Simulation summary

| Crystal | Symmetry | Case | Theory | Remark | Lowest optical phonon frequency at Γ (imaginary shown as negative) [cm⁻¹] |
|---|---|---|---|---|---|
| Ga₅SeS₄ | Immm | - | DFT (PBEsol) | - | 62.94 |
| C₅H₁₂N₂S | P2₁/c | 0.5 GPa | rVV10 | - | 41.45 |
| YRh₂Zn₃ | P6/mmm | - | DFT (PBEsol) | - | 85.78 |
| WRu₅Al₄ | P4/mmm | - | DFT (PBEsol) | - | 73.71 |
| CdTiGa2 | P4/mmm | - | DFT (PBEsol) | - | 116.4 |
| Cu5Co6Ga | Cmmm | - | MACE-MPA-0 (machine-learned potential) | - | 115.3 |
| LiRuPb₂O₆ | I4/m | - | MACE-MPA-0 (machine-learned potential) | doubtful: it relaxed to a cell whose proportions differ from the given one's by over 8% | -109.3 |
| SrCa₄MgS₆ | C2/m | - | SevenNet-0+D3(BJ) (machine-learned potential) | - | 102.9 |